First-principles data

r2SCAN meta-GGA run on (10-10) YPd2Si surface [P63/mmc, no. 194], slab thickness = 11.0 Å (remark: doubtful) finished: D(E) averaged from about 0.2 eV below to about 0.2 eV above EF = 0.526 states/eV per atom
DFT (PBEsol) run on (110) TiVC surface [I41md, no. 109], slab thickness = 8.5 Å finished: D(E) averaged from about 0.2 eV below to about 0.2 eV above EF = 0.810 states/eV per atom
DFT (PBEsol) run on Pd5AuIn6 [P2/m], (001) surface, 7.0 Å film (remark: doubtful) finished: D(E) averaged from about 0.2 eV below to about 0.2 eV above EF = 0.522 states/eV per atom
HSE06 hybrid DFT run on La3NiSn [P63/mmc, no. 194] finished: D(E) averaged from about 0.2 eV below to about 0.2 eV above EF = 0.764 states/eV per atom